Calculated properties

We ran r2SCAN with HSE06 band edges on the interface between ZrGe and α-Ga2O3(11-20) (remark: this method failed its lab check) and found that its n-type SBH is 0.64 eV and its p-type SBH is 3.99 eV.
We ran r2SCAN with HSE06 band edges on the interface between PtGa2 and CdSe(000-1) (remark: this method failed a lab check: a barrier's change between two contacts on one III–V crystal; this method failed a lab check: a barrier's change between two nitrides or other such compounds on Si or Ge) and found that its n-type SBH is -0.11 eV and its p-type SBH is 1.52 eV.
We ran r2SCAN with hybrid band edges on amorphous Ti0.6Ga0.4O1.1N0.47 on GaN (remark: a learned potential made the glass; this method failed a lab check: barrier for electrons) and found that its CBO (insulator relative to the semiconductor) is 0.505 eV.
When P63/mmc Ti(10-11) on F-43m VFeSb(110) is calculated with r2SCAN+rVV10 with HSE06 band edges (remark: this method failed a lab check: a barrier's change between two metals on one substrate), the n-type SBH is 0.59 eV and the p-type SBH is 0.85 eV.
We ran r2SCAN+rVV10 with HSE06 band edges on TaIr3(100) (Pm-3m)/Co3O4(100) (Fd-3m) (remark: this method failed a lab check: a barrier's change between two metals on one substrate) and found that its n-type SBH is 1.55 eV and its p-type SBH is 1.65 eV.
We ran r2SCAN+rVV10 with HSE06 band edges on NbP(103) (I41md)/Sb2S3(101) (Pnma) (remark: this method failed a lab check: a barrier's change between two metals on one substrate) and found that its n-type SBH is 0.53 eV and its p-type SBH is 1.25 eV.
When Pm-3m YB6(111) on P-31m CaSb2O6(11-20) is calculated with r2SCAN+rVV10 with HSE06 band edges (remark: this method failed a lab check: a barrier's change between two metals on one substrate), the n-type SBH is 1.54 eV and the p-type SBH is 3.26 eV.
We ran r2SCAN with HSE06 band edges on HfRu on Ge(001) (remark: this method failed its lab check) and found that its n-type SBH is 0.53 eV and its p-type SBH is 0.12 eV.